Computed values

According to r²SCAN, an O atom (bonded to 3 In and 1 Ga; 2.63 Å from the defect) at an O vacancy holding one H (charge -1; as H on metal; the missing O was bonded to 2 In and 2 Ga; nearest metals In at 2.0 Å, In at 2.3 Å, Ga at 2.3 Å, Ga at 2.3 Å and In at 2.9 Å) in amorphous InGaZnO_x (In/Ga/Zn molar ratio 3/2/1) (remark: not checked against measurements; a learned potential made the glass; it may ionize in a larger cell; metals trap two of the electrons, and in HSE06 such forms are almost never as stable as charge +1; without the cell's charged background, about 0.2 eV higher per unit of positive charge; with the core hole its sign may differ) has an initial-state ΔBE(O 1s) vs. the O mean in the defect-free film of 0.01 eV and an O 1s binding energy shift in the initial-state approximation, relative to the same atom without the defect of -0.06 eV.
According to r²SCAN, an O atom (bonded to 1 In and 2 Zn; 3.20 Å from the defect) at an O vacancy holding one H (charge -1; as H on metal; the missing O was bonded to 2 In and 2 Zn; nearest metals Zn at 1.8 Å, In at 2.0 Å, Zn at 2.3 Å, In at 2.7 Å and In at 3.7 Å) in amorphous In-Ga-Zn oxide (In:Ga:Zn = 5:1:6) (remark: not checked against measurements; a learned potential made the glass; it may ionize in a larger cell; metals trap two of the electrons, and in HSE06 such forms are almost never as stable as charge +1; without the cell's charged background, about 0.2 eV higher per unit of positive charge; with the core hole its sign may differ) has an initial-state ΔBE(O 1s) vs. the O mean in the defect-free film of 0.30 eV and an O 1s binding energy shift in the initial-state approximation, relative to the same atom without the defect of 0.02 eV.